Relaxed structures from a DFT study of S on O's site next to Ta on Hf's site in HfO2 (P21/c)

They can include metastable forms and reference structures, such as a clean host or a free molecule. Learned potentials proposed many of the starting structures, and made any amorphous part.

A periodic cell (Hf47O95STa, charge +1), relaxed in r2SCAN:
144
Lattice="-4.2421 10.3633 -5.2226 4.2421 10.3633 5.2226 11.0983 -5.1817 -5.2226" pbc="T T T"
Hf 7.745 7.605 -8.953
O 6.199 6.336 -7.914
O 6.629 9.163 -7.769
O 6.653 3.895 -7.65
O 8.466 1.738 -6.993
O 3.378 6.896 -7.013
Hf 5.111 7.97 -6.759
Hf 5.021 2.738 -6.742
Hf -0.009 8.001 -6.74
S 8.226 7.23 -6.477
Hf 7.298 0.197 -6.305
Hf 2.195 5.39 -6.312
Hf 2.196 10.556 -6.301
Hf 7.347 10.583 -6.328
Ta 7.143 5.192 -6.229
O 8.891 4.353 -6.063
O 3.922 9.478 -6.055
O 9.208 9.693 -6.12
O 9.039 -0.851 -6.047
O 3.915 4.293 -6.022
O -1.199 9.51 -6.012
O 10.836 -3.832 -5.317
O 5.725 1.327 -5.323
O 10.842 1.337 -5.334
O 5.68 6.406 -5.346
O 0.629 6.522 -5.331
O 10.881 6.536 -5.315
O 0.622 11.689 -5.319
O 5.75 11.683 -5.342
O 10.885 11.731 -5.316
O 6.206 3.809 -5.093
O 1.113 9.032 -5.105
O 6.208 9.003 -5.125
O 8.007 0.806 -4.378
O 2.903 6.019 -4.382
O 2.937 11.202 -4.406
O 8.03 11.184 -4.391
O -2.198 11.233 -4.342
O 7.851 5.765 -4.229
Hf 9.762 -0.207 -4.137
Hf 4.607 4.954 -4.087
Hf 9.73 4.966 -4.104
Hf 4.667 10.122 -4.144
Hf -0.46 10.164 -4.12
Hf 9.777 10.161 -4.15
Hf 9.742 15.316 -4.145
Hf 6.876 2.336 -3.659
Hf 11.974 2.389 -3.705
Hf 6.897 7.521 -3.736
Hf 11.999 7.548 -3.682
Hf 1.752 7.564 -3.694
Hf 1.795 12.735 -3.726
Hf 6.849 12.723 -3.715
Hf 11.996 12.725 -3.691
O 8.643 3.351 -3.461
O 8.632 8.576 -3.499
O 3.519 13.791 -3.451
O 8.626 -1.783 -3.444
O 3.472 3.42 -3.407
O -1.64 8.646 -3.405
O 3.482 8.621 -3.432
O -1.577 13.784 -3.41
O 8.611 13.771 -3.437
O 5.292 1.232 -2.704
O 10.422 1.267 -2.724
O 5.283 6.433 -2.724
O 10.391 6.429 -2.727
O 0.167 6.459 -2.709
O 5.287 11.601 -2.728
O 10.409 11.613 -2.719
O 0.194 11.656 -2.704
O 5.299 16.793 -2.72
O 5.803 -1.27 -2.5
O 0.684 3.939 -2.499
O 5.785 3.909 -2.497
O 10.897 3.943 -2.514
O 0.669 9.127 -2.496
O 5.804 9.085 -2.518
O 10.906 9.103 -2.508
O 5.808 14.281 -2.505
O 0.788 14.36 -2.537
O 2.478 1.727 -1.766
O 7.602 1.729 -1.771
O 12.689 1.792 -1.78
O 2.485 6.922 -1.787
O 7.589 6.948 -1.792
O 12.708 6.923 -1.786
O 2.482 12.119 -1.784
O 7.572 12.074 -1.803
O 2.509 17.305 -1.8
Hf -0.893 2.81 -1.526
Hf 4.216 2.794 -1.505
Hf 9.345 2.789 -1.526
Hf -0.903 7.98 -1.531
Hf 4.227 7.978 -1.531
Hf 9.327 7.986 -1.532
Hf 4.229 13.169 -1.522
Hf -0.646 13.272 -1.498
Hf 1.312 0.214 -1.062
Hf 1.324 5.405 -1.084
Hf 6.445 5.395 -1.104
Hf 11.541 5.396 -1.093
Hf 1.338 10.58 -1.076
Hf 6.413 10.55 -1.091
Hf 1.37 15.817 -1.083
O 8.181 4.337 -0.85
O 3.05 4.328 -0.812
O 13.285 4.345 -0.834
O 3.052 9.502 -0.818
O 8.169 9.516 -0.84
O 3.08 14.711 -0.824
O 4.865 6.511 -0.113
O 9.975 6.518 -0.117
O 4.854 11.689 -0.11
O 5.364 3.838 0.099
O 10.476 3.837 0.101
O 0.254 3.853 0.102
O 0.161 9.039 0.087
O 5.359 9.02 0.108
O 10.466 9.019 0.107
O 0.33 14.235 0.118
O 5.367 14.196 0.114
O 0.237 19.404 0.149
O 2.046 6.033 0.835
O 7.171 6.032 0.813
O 12.268 6.016 0.821
O 2.062 11.204 0.834
O 7.164 11.212 0.814
O 2.089 16.426 0.827
Hf 3.79 4.978 1.08
Hf 8.904 4.969 1.078
Hf 3.788 10.142 1.095
Hf 8.892 10.141 1.084
Hf 3.805 15.324 1.09
Hf 6.005 7.556 1.516
Hf 11.113 7.551 1.525
Hf 5.991 12.719 1.532
O 2.613 8.626 1.783
O 7.73 8.634 1.796
O 2.627 13.807 1.789
O 4.427 6.461 2.504
O 4.42 11.618 2.513
O 4.923 9.117 2.736
Hf 3.35 7.993 3.698

A periodic cell (Hf47O95STa, net moment 1 μB), relaxed in r2SCAN:
144
Lattice="-4.2421 10.3633 -5.2226 4.2421 10.3633 5.2226 11.0983 -5.1817 -5.2226" pbc="T T T"
Hf 7.744 7.601 -8.939
O 6.187 6.399 -7.958
O 6.641 9.177 -7.77
O 6.624 3.865 -7.714
O 8.477 1.737 -7.003
O 3.38 6.911 -7.013
Hf 5.129 7.972 -6.752
Hf 5.037 2.75 -6.749
Hf -0.009 8.006 -6.74
S 8.29 7.267 -6.478
Hf 7.309 0.203 -6.314
Hf 2.202 5.401 -6.314
Hf 2.205 10.563 -6.299
Hf 7.353 10.59 -6.323
Hf 7.161 5.187 -6.226
O 3.925 9.484 -6.053
O 9.224 9.737 -6.123
O 9.052 -0.848 -6.046
O 3.921 4.313 -6.037
O 8.997 4.323 -6.027
O -1.191 9.519 -6.013
O 10.853 -3.827 -5.328
O 5.73 1.305 -5.337
O 10.855 1.346 -5.332
O 0.628 6.53 -5.337
O 5.659 6.465 -5.312
O 10.901 6.59 -5.332
O 0.626 11.698 -5.322
O 5.751 11.695 -5.342
O 10.889 11.744 -5.314
O 6.162 3.766 -5.076
O 1.117 9.036 -5.103
O 6.215 9.033 -5.122
O 8.017 0.819 -4.387
O 2.901 6.021 -4.383
O 2.941 11.204 -4.408
O 8.032 11.192 -4.387
O -2.184 11.251 -4.345
O 7.885 5.792 -4.182
Hf 9.769 -0.2 -4.134
Hf 4.625 4.967 -4.098
Hf 9.732 4.959 -4.114
Hf 4.669 10.13 -4.144
Hf -0.451 10.173 -4.114
Hf 9.776 10.168 -4.148
Hf 9.757 15.323 -4.136
Hf 6.875 2.34 -3.669
Hf 11.988 2.398 -3.702
Hf 6.901 7.525 -3.745
Hf 1.756 7.564 -3.694
Hf 12.001 7.553 -3.689
Hf 1.79 12.743 -3.72
Hf 6.85 12.733 -3.716
Hf 11.995 12.739 -3.691
O 8.645 3.355 -3.452
O 8.637 8.59 -3.494
O 3.536 13.789 -3.463
O 8.621 -1.757 -3.441
O 3.474 3.439 -3.405
O 3.488 8.623 -3.43
O -1.63 8.651 -3.412
O -1.528 13.786 -3.365
O 8.588 13.788 -3.445
O 5.297 1.242 -2.711
O 10.427 1.276 -2.724
O 5.288 6.437 -2.711
O 10.407 6.439 -2.73
O 0.186 6.454 -2.717
O 5.293 11.607 -2.728
O 10.411 11.606 -2.721
O 0.196 11.671 -2.703
O 5.303 16.803 -2.724
O 0.839 14.352 -2.568
O 5.803 -1.26 -2.501
O 0.69 3.94 -2.495
O 5.793 3.919 -2.495
O 10.904 3.946 -2.51
O 0.679 9.138 -2.498
O 5.806 9.096 -2.517
O 10.92 9.107 -2.514
O 5.812 14.292 -2.505
O 2.491 1.732 -1.774
O 7.604 1.735 -1.768
O 12.691 1.815 -1.772
O 2.494 6.925 -1.78
O 12.722 6.926 -1.788
O 7.585 6.974 -1.774
O 2.507 12.115 -1.796
O 7.575 12.085 -1.803
O 2.507 17.307 -1.796
Hf -0.884 2.814 -1.527
Hf 4.226 2.805 -1.51
Hf 9.349 2.797 -1.526
Hf -0.891 8.002 -1.519
Hf 4.233 7.989 -1.532
Hf 9.334 7.989 -1.537
Hf 4.235 13.177 -1.528
Ta -0.674 13.313 -1.52
Hf 1.321 0.222 -1.069
Hf 1.33 5.409 -1.081
Hf 6.454 5.407 -1.109
Hf 11.549 5.404 -1.094
Hf 1.337 10.603 -1.08
Hf 6.423 10.56 -1.095
Hf 1.352 15.807 -1.089
O 8.188 4.35 -0.855
O 3.048 4.321 -0.793
O 13.295 4.357 -0.832
O 3.064 9.518 -0.824
O 8.177 9.524 -0.841
O 3.078 14.711 -0.829
O 4.869 6.519 -0.107
O 9.979 6.522 -0.121
O 4.867 11.698 -0.113
O 5.372 3.847 0.087
O 10.479 3.846 0.1
O 0.266 3.856 0.111
O 0.231 9.049 0.103
O 5.369 9.025 0.107
O 10.475 9.018 0.103
O 0.316 14.221 0.102
O 5.37 14.205 0.112
O 0.252 19.417 0.13
O 2.056 6.029 0.846
O 7.173 6.034 0.818
O 12.274 6.026 0.82
O 2.075 11.216 0.829
O 7.174 11.22 0.814
O 2.084 16.417 0.823
Hf 3.816 4.992 1.08
Hf 8.909 4.975 1.076
Hf 8.903 10.146 1.078
Hf 3.797 10.151 1.087
Hf 3.804 15.332 1.086
Hf 6.013 7.563 1.52
Hf 11.125 7.558 1.526
Hf 6.001 12.73 1.529
O 2.631 8.63 1.783
O 7.734 8.637 1.793
O 2.634 13.812 1.787
O 4.43 6.466 2.507
O 4.431 11.624 2.505
O 4.936 9.125 2.729
Hf 3.356 8.005 3.701

A periodic cell (Hf47O95STa, charge -1, net moment 2 μB), relaxed in r2SCAN:
144
Lattice="-4.2421 10.3633 -5.2226 4.2421 10.3633 5.2226 11.0983 -5.1817 -5.2226" pbc="T T T"
Hf 7.765 7.607 -8.93
O 6.174 6.4 -7.955
O 6.633 9.182 -7.77
O 6.628 3.868 -7.717
O 8.476 1.73 -7.004
O 3.378 6.912 -7.009
Hf 5.045 2.751 -6.754
Hf 5.138 7.971 -6.752
Hf -0.018 8.001 -6.739
S 8.291 7.275 -6.474
Hf 7.304 0.2 -6.318
Hf 2.203 5.401 -6.311
Hf 2.205 10.565 -6.298
Hf 7.367 10.592 -6.323
Hf 7.168 5.201 -6.226
O 3.924 9.483 -6.056
O 9.221 9.772 -6.13
O 9.044 -0.856 -6.043
O 3.922 4.313 -6.04
O 8.995 4.319 -6.025
O -1.191 9.518 -6.015
O 10.854 -3.826 -5.329
O 5.729 1.304 -5.34
O 10.847 1.337 -5.336
O 0.631 6.531 -5.336
O 5.649 6.464 -5.307
O 10.888 6.504 -5.28
O 0.624 11.698 -5.324
O 5.747 11.699 -5.345
O 10.89 11.755 -5.315
O 6.162 3.764 -5.081
O 1.117 9.036 -5.101
O 6.211 9.034 -5.12
O 8.014 0.813 -4.389
O 2.901 6.018 -4.379
O 2.943 11.206 -4.418
O 8.028 11.198 -4.385
O -2.185 11.242 -4.345
O 7.88 5.784 -4.166
Hf 9.776 10.143 -4.167
Hf 9.77 -0.202 -4.134
Hf 4.629 4.966 -4.1
Hf 9.743 4.976 -4.116
Hf 4.668 10.134 -4.147
Hf -0.447 10.167 -4.108
Hf 9.762 15.328 -4.134
Hf 6.881 2.343 -3.673
Hf 11.987 2.398 -3.706
Hf 6.899 7.521 -3.746
Hf 1.755 7.565 -3.69
Hf 11.989 7.558 -3.698
Hf 1.781 12.746 -3.712
Hf 6.854 12.733 -3.72
Hf 11.994 12.733 -3.695
O 8.648 3.344 -3.457
O 8.619 8.595 -3.477
O 3.547 13.782 -3.474
O 8.616 -1.756 -3.438
O 3.477 3.434 -3.41
O -1.631 8.65 -3.408
O 3.486 8.625 -3.431
O -1.536 13.798 -3.41
O 8.591 13.792 -3.446
O 5.298 1.242 -2.712
O 10.428 1.28 -2.73
O 0.188 6.448 -2.716
O 5.285 6.435 -2.71
O 10.398 6.446 -2.709
O 0.207 11.64 -2.707
O 5.303 11.606 -2.732
O 10.411 11.598 -2.726
O 5.301 16.8 -2.72
O 0.879 14.372 -2.6
O 5.798 -1.262 -2.497
O 0.694 3.936 -2.494
O 5.795 3.919 -2.502
O 10.902 3.957 -2.513
O 0.678 9.125 -2.492
O 5.801 9.097 -2.514
O 10.91 9.096 -2.498
O 5.817 14.295 -2.506
O 2.492 1.735 -1.77
O 7.603 1.736 -1.77
O 12.681 1.837 -1.769
O 2.494 6.926 -1.783
O 12.724 6.922 -1.796
O 7.577 6.978 -1.767
O 2.538 12.099 -1.819
O 7.579 12.088 -1.801
O 2.502 17.302 -1.798
Hf -0.885 2.814 -1.528
Hf 4.229 2.807 -1.512
Hf 9.35 2.798 -1.532
Hf -0.892 8.002 -1.515
Hf 4.23 7.995 -1.528
Hf 9.329 7.989 -1.529
Hf 4.237 13.177 -1.535
Ta -0.658 13.302 -1.516
Hf 1.32 0.224 -1.067
Hf 1.33 5.409 -1.082
Hf 6.451 5.406 -1.11
Hf 11.549 5.408 -1.092
Hf 1.323 10.626 -1.077
Hf 6.425 10.562 -1.096
Hf 1.335 15.783 -1.09
O 8.191 4.355 -0.86
O 3.056 4.334 -0.812
O 13.296 4.363 -0.83
O 3.059 9.514 -0.818
O 8.175 9.527 -0.833
O 3.086 14.708 -0.83
O 4.873 6.524 -0.108
O 9.978 6.524 -0.111
O 4.876 11.701 -0.117
O 5.376 3.846 0.071
O 10.481 3.849 0.097
O 0.263 3.859 0.11
O 0.233 9.031 0.102
O 5.371 9.029 0.109
O 10.471 9.017 0.112
O 5.376 14.206 0.114
O 0.361 14.271 0.148
O 0.253 19.421 0.13
O 2.057 6.041 0.838
O 7.174 6.032 0.817
O 12.274 6.03 0.821
O 7.174 11.219 0.819
O 2.104 11.251 0.814
O 2.1 16.433 0.818
Hf 3.816 4.983 1.083
Hf 8.909 4.973 1.075
Hf 8.902 10.146 1.084
Hf 3.795 10.153 1.082
Hf 3.799 15.331 1.083
Hf 6.008 7.556 1.524
Hf 11.123 7.558 1.532
Hf 6.001 12.732 1.529
O 2.626 8.644 1.786
O 7.733 8.634 1.792
O 2.634 13.818 1.795
O 4.416 6.473 2.505
O 4.435 11.625 2.505
O 4.937 9.126 2.73
Hf 3.357 8.007 3.703
